Calculated properties

[PBE] tetragonal CsP4F13 in I-4 (remark: doubtful): lattice constant a = 10.05 Å
[PBE] orthorhombic Mg2SnO4 in Pbam: lattice constant a = 5.214 Å, lattice constant b = 9.939 Å, lattice constant c = 3.109 Å, density = 4.768 g/cm³, mean distance to the nearest neighbour = 2.052 Å, mean distance from Mg to its 6 nearest neighbours = 2.167 Å; vs measured: Mg2SnO4 (Fd-3m): density = 4.74 g/cm³
[PBE] rhombohedral LuGaAl2O6 in R3, Cd_Ga, substituted fraction x = 1/4: lattice constant a = 5.093 Å, lattice constant c = 14.03 Å, mean distance from the doped site to its 6 nearest neighbours = 2.280 Å, change in volume per atom = 2.923 %
[PBEsol] BiSb3Te6 in Cm: lattice constant a = 15.18 Å, lattice constant b = 4.254 Å, lattice constant c = 9.746 Å, density = 7.093 g/cm³, mean distance to the nearest neighbour = 2.906 Å, β of the conventional cell = 94.78 °